| crystal | symmetry | system | theory | remark | result |
|---|---|---|---|---|---|
| monoclinic HfO2 | - | In dopant on a Hf site paired with a Nb dopant on a Hf site, charge +1, spin 1/2, about C1 symmetry, nucleus: O with 2 Hf at 2.14 to 2.23 Å and 1 In at 2.21 Å, with the most spin | HSE06 | - | net p spin on the atom (in its PAW sphere) 0.673 electrons |
| wurtzite AlN | P63mc | W on Al's site, charge +2, 1 unpaired electron, no free-carrier scattering, 1e20 defects/cm³ | r2SCAN + T-matrix and Boltzmann transport | this method missed its lab check on dopants that give free carriers; leaves out scattering by the defect's spin or reorientation; the force constants are rough | mean phonon-defect scattering rate from the mass change alone (2 THz) 7.1 ns⁻¹; mean phonon-defect scattering rate from the mass change alone (3 THz) 120 ns⁻¹; mean phonon-defect scattering rate from the mass change alone (4 THz) 550 ns⁻¹; mean phonon-defect scattering rate from the mass change alone (6 THz) 89 ns⁻¹; mean phonon-defect scattering rate from the mass change alone (8 THz) 56 ns⁻¹; mean phonon-defect scattering rate from the mass change alone (12 THz) 76 ns⁻¹ |
| dissociation of adsorbed CH3OH into adsorbed CH3O and H on Ir(111) at an EtCp precoverage of 1.9 nm⁻² | - | 1.61 nm² of surface per periodic cell | RPBE//rev-vdW-DF2 | not checked against measurements | reaction energy (each species adsorbed separately) 0.14 eV |
| a bilayer of GaSe-type Ga2SeTe (Te-Ga-Ga-Se from the bottom) on GaSe-type Ga2SeTe (Se-Ga-Ga-Te from the bottom) in AbbA CbbC stacking | - | sites lettered from the bottom, anions in capitals | optB86b-vdW | not checked against measurements | valence band maximum relative to the vacuum above -5.548 eV; conduction band minimum relative to the vacuum above -4.520 eV |
| HfZrO4 | Cmmm | Li dopant on a Hf site, using elemental reference phases for the atomic chemical potentials | rev-vdW-DF2 with HSE06 band edges | not checked against measurements | formation energy with Fermi level in mid gap 6.17 eV; most stable charge with Fermi level in mid gap -3 e |
| amorphous In-Ga-Zn-O (In:Ga:Zn = 5:1:3) | - | In atom (with a share of the trapped electrons; neighbours O at 2.10, 2.24, 2.25 and 2.33 Å; nearest metal Zn at 2.58 Å; 2.61 Å from the defect) at interstitial H (charge -1; as a hydroxyl; nearest metals In at 2.5 Å, In at 2.6 Å, In at 2.6 Å, Ga at 2.7 Å and Zn at 3.0 Å) | LAK on r2SCAN geometries | such values missed their lab check, which had only other elements; a learned potential made the glass; it may ionize in a larger cell; metals trap two of the electrons, and in HSE06 such forms are almost never as stable as charge +1 | quadrupole coupling C_Q of ¹¹⁵In 222 MHz; field-gradient asymmetry η 0.64 |
| atomic H adsorbed on Si-terminated MnP-type RhSi(011) (axes b < a < c) precovered with 12.6 Si per nm² | - | 1.58 nm² of surface per periodic cell | rev-vdW-DF2 | the search may have missed a lower arrangement of the layer | net Bader charge on the adsorbate -0.61 e; work function change on adsorption -0.04 eV; highest harmonic wavenumber of the adsorbate 2019 cm-1 |
| GaP | F-43m | Si replacing Ga at a full screw dislocation, Burgers vector 1/2⟨110⟩, line along ⟨110⟩, core structure: glide set, reconstructed with a double period, one defect per 15.4 Å of line | r2SCAN | this method missed its lab check in Si | binding energy to the dislocation (positive if they attract, Fermi level 0.16 eV above the valence band) 0.19 eV; binding energy to the dislocation (positive if they attract, Fermi level 1.38 eV above the valence band) 1.10 eV |
| alpha-quartz GeO2 | P3121 | vacancy of O next to interstitial H, charge +1, C1 symmetry, atom: the defect's H, with 1 O as neighbours | r2SCAN | - | distance H···O (to the nearest acceptor that the O-H faces) 1.88 Å; distance O···O (to the nearest acceptor that the O-H faces) 2.87 Å; angle O-H···O (to the nearest acceptor that the O-H faces) 172 degrees |
| ZrSiO4 | I41/amd | vacancy of O next to a vacancy of O, charge +1, spin 1/2, about C2v symmetry, nucleus: O with 1 Si at 1.65 Å and 2 Zr at 2.12 to 2.25 Å, 3.85 Å from the atom with the most spin, mean of 2 alike | r2SCAN on HSE06 geometries | the sign means little, as η is near 1 | quadrupole coupling eQVzz/h of ¹⁷O 3.05 MHz |
| amorphous Ga-Zn oxide (Ga:Zn = 2:1) | - | O atom (of a hydroxyl; neighbours Ga at 1.92 Å (which has 4 O), Ga at 1.94 Å (5 O); H at 0.990 Å; 0.99 Å from the defect) at interstitial H (charge +1; as a hydroxyl; nearest metals Ga at 2.4 Å, Ga at 2.4 Å, Ga at 2.6 Å, Ga at 2.9 Å and Ga at 2.9 Å), 1 eV broadening, energy scale calibrated to ZnO's measured peak | LAK with a full core hole on r2SCAN geometries | not checked against measurements; a learned potential made the glass; includes a lasting rearrangement of the glass | peak cross-section of the O K-edge absorption (the only peak) 1.49 Mb |
| reaction Rh(CH2CHCHCH2)(Cp)* + O* → Rh(CH2CHCHCH2)* + cyclo[CH(O)CHCHCHCH]* on Rh(211) precovered with 7.9 O per nm² | - | 1.78 nm² of surface per periodic cell | optB88-vdW//rev-vdW-DF2 | the same calculation in rev-vdW-DF2 missed its lab check on clean surfaces' barriers; the surface itself rearranges; the layer rearranges into a higher form than its reference, and a lower one may exist; the clean surface's value is doubtful; only an estimate, as no saddle converged; the clean surface's cell may differ in width | energy of the transition state less that on the clean surface, both relative to the gas 3.60 eV |